First-principles data

Formula; System; Method; Remark; Result
a-SiO2 surface at a coverage of 4.1 OH/nm²; band of the rock of SiH3 bonded to O (2 modes per cell) at the reacting site before the step O-H* + O-SiH3* → (O)2SiH2* + H2 (earlier: SiH3(NiPr2) binds at O-H and loses NiPr2 as HNiPr2), cell area 1.5 nm²; DFT-PBEsol; "not checked against measurements; one small patch, and a learned potential made the glass; less sure, as it couples to atoms that were held; rough, from few k-points"; in-plane infrared intensity Ix + Iy per cell 120 km/mol
clean, 2×1-reconstructed (001) face of silicon; band of the antisymmetric Si-Cl stretch of Cl bonded to Si (one mode per cell) at the reacting site after the step SiCl2(g) → SiCl2* (at the two atoms of one dimer (bare Si and bare Si)), cell area 2.4 nm²; DFT-PBEsol; "not checked against measurements; the product may have lower forms; rough, from few k-points"; in-plane infrared intensity Ix + Iy per cell 110 km/mol
hydroxylated MgO(111), with 13.1 bridging OH per nm²; band of the O-H stretch of OH bonded to three Mg (6 modes per cell) at the reacting site before the step O-H* + HfCl4 → O-HfCl3* + HCl, 0.9 nm² cell; rev-vdW-DF2; not checked against measurements; per-cell infrared absorption intensity for light polarized normal to the surface 9.2 km/mol
(-111) facet of monoclinic HfO2 hydroxylated to 2.3 terminal and 2.3 bridging OH sites per nm²; "band of the skeletal bend at Mo bonded to five C and O (mixed with the skeletal bend at C bonded to Mo and O; skeletal bend at O bonded to C and Hf; the 2nd highest in wavenumber of 3 such; 2 modes per cell) at the reacting site after the step Mo(CO)6 → Mo(CO)5* + CO, cell area 1.3 nm²"; DFT-PBEsol; "not checked against measurements; the product may have lower forms"; per-cell infrared absorption intensity for light polarized normal to the surface 15 km/mol
AlN(0001) with 0.75 ML OH and 0.25 ML H2O on the top-layer Al atoms; "band of the wag of OH2 bonded to Al (the lower in wavenumber of 2 such; one mode per cell), cell area 1.0 nm²"; rev-vdW-DF2; "not checked against measurements; the slab has an unscreened polarization field"; per-cell infrared absorption intensity for light polarized normal to the surface 30 km/mol
germanium (100)-(2×1) surface with one OH group and one hydrogen atom per dimer and the groups lined up on one side of the row; band of the symmetric Si-C stretch of CH3 bonded to Si (one mode per cell) at the reacting site after the step O-H* + SiMe3(NMe2) → O-SiMe3* + HNMe2, cell area 1.3 nm²; DFT-PBEsol; "not checked against measurements; the product may have lower forms; rough, from few k-points"; in-plane infrared intensity Ix + Iy per cell 4.3 km/mol
hydroxylated α-Al2O3(0001), with 15.3 bridging OH per nm²; "band of the O-H stretch of weakly hydrogen-bonded OH bonded to two Al (mixed with the O-H stretch of hydrogen-bonded OH bonded to two Al; one mode per cell) at the reacting site after the step O-H* + SiMe3Cl → O-SiMe3* + HCl, 1.4 nm² cell"; r²SCAN+rVV10; "not checked against measurements; the product may have lower forms"; per-cell infrared absorption intensity for light polarized normal to the surface 120 km/mol
β-Si3N4(0001) covered with NH2 (6.0 nm⁻²) and NH (6.0 nm⁻²); "band of the C-C stretch of CH bonded to two C and Hf (mixed with the bend of CH bonded to two C and Hf; C-C stretch of CH3 bonded to C; the 3rd highest in wavenumber of 3 such; one mode per cell) at the reacting site after the step N-H* + Hf(MeCp)2Me(OMe) → N-Hf(MeCp)2(OMe)* + CH4, cell area 1.5 nm²"; DFT-PBEsol; "not checked against measurements; the product may have lower forms; rough, from few k-points"; in-plane infrared intensity Ix + Iy per cell 0.5 km/mol
hydroxylated β-Ga2O3(010), with 5.8 terminal OH and 5.8 bridging OH per nm²; band of the O-H stretch of OH bonded to Ga (4 modes per cell), 1.4 nm² cell; DFT-PBEsol; "not checked against measurements; rough, from few k-points"; in-plane infrared intensity Ix + Iy per cell 350 km/mol